Simulation summary

crystal  symmetry  case  measured  theory  remark  magnetic moment [μ_B/atom]
CoYCa  No. 63  AFM stacking of FM (001) layers  -  PBEsol  -  0.00
Ti3MoCo4  R-3m  -  -  BEEF-vdW  -  0.66
PtVSe2Te2  No. 156  -  -  r2SCAN+D3(BJ)  -  0.25
RhCo  No. 62  constrained to the CoNi lattice  -  r2SCAN+rVV10  -  1.12
C32H22CuN8O4S4  No. 1  at 2 gigapascals  -  rVV10+SOC  -  0.01
Ni4Co4Mn  No. 139  -  -  PBEsol  -  1.32
V3MgO8  No. 12  -  -  r²SCAN  -  0.08
SnCo2Sc  No. 123  P4/mmm configuration, 33% heteroatomic pairs  SnCo2Sc (Fm-3m): saturation moment per atom 0.255 μB (at 4.2 or 5 K)  HSE12s  doubtful  0.68
Au4V  No. 12  biaxially strained by +3% in the (100) plane, cell otherwise fixed  unstrained Au4V (I4/m): saturation moment per atom 0.2 μB (approximate, one of several experimental values)  HSE06  -  0.00
Cr2FeTe4  No. 12  -  -  HSE06  -  0.94
Ni2PtCo2Mn3  No. 42  (001) plane strained biaxially by -1.2%  -  PBEsol  doubtful  0.00
AlFe3Nb2  No. 123  -  -  PBEsol  -  0.17
Cr3NbC4  No. 221  (001) plane strained biaxially by -3%  -  r²SCAN  -  0.78
AlCoRu2  No. 123  -  -  PBEsol  -  0.42
Pd12MnHf3  No. 123  [001]–[110] shear strain: +4.5%  -  r²SCAN  -  0.28
UNi2P2  I4/mmm  +2.25% uniaxial strain along [110], other dimensions held  -  PBEsol+SOC  -  0.29